Within ωB97M-V/C-PCM//B3LYP-D4, Al–Sb bond scission in Al(OH)2(H2O)-SbH2, a molecular model of AlSb, via acidic hydrolysis with H3O⁺ in water (3 additional explicit water molecules, 1 M etchant, hydrolysis) (remark: this method missed its lab check; includes the metal's uptake of water; the metal may hold too few waters) is found to have a ΔG_rel of the first saddle point vs. separated reactants, Al-Sb bond breaking, 25 °C of 15.6 kJ mol⁻¹, a relative Gibbs energy of the intermediate with respect to the separated reactants, with the bond broken and no new group other than water on the metal, at 25 °C of -17.4 kJ mol⁻¹, a relative free energy of the second transition structure (H transfer) at 25 °C, with the sum of the isolated reactants set to zero of -15.3 kJ mol⁻¹ and a Gibbs free energy of the product complex relative to the separated reactants at 25 °C of -68.3 kJ mol⁻¹.

the cleavage of the Si–Si bond in the Si cluster model SiF3-SiH3 by aqueous NH2O⁻ (3 extra explicit H2O, [etchant] = 1 M, associative pathway) was studied in ωB97M-V/C-PCM//B3LYP-D4 (remark: this method missed its lab check; no saddle was found, so a constrained structure stands in for it), where its ΔG_TS1 relative to the sum of the isolated reactants (Si–N bond making, T = 25 °C) equals 41.2 kJ mol⁻¹.